Computed values

r²SCAN+rVV10 predicts that one Zr adatom on H-terminated Ru(0001) with H in every fcc hollow has a distance to the nearest H atom (at its lowest site) of 2.10 Å, a height above the clean surface's outermost atom (at its lowest site) of 0.92 Å, a Bader charge (at its lowest site) of 1.45 e and a magnitude of its Hirshfeld spin moment (at its lowest site) of 0.00 μB.
r²SCAN+rVV10 gives single-atom Ag on H-saturated diamond(111) (one H per top-layer C) a distance to the nearest H atom (at its lowest site) of 2.33 Å, a height above the clean surface's outermost atom (at its lowest site) of 1.91 Å, a Bader charge (at its lowest site) of -0.03 e and a magnitude of its Hirshfeld spin moment (at its lowest site) of 0.79 μB.